DFT results

GeF3 [P-1]
functional: r²SCAN
volume: 13.4 Å³ per atom

Y2RuH2 [I4/mmm]
functional: PBE
volume: 15.1 Å³ per atom

Sc$_{2}$Ir$_{3}$AgCd$_{2}$ [No. 123]
functional: r²SCAN
volume: 17.1 Å³ per atom

Hg$_{2}$SbF$_{6}$ [No. 65]
functional: r2SCAN+rVV10
volume: 17.1 Å³ per atom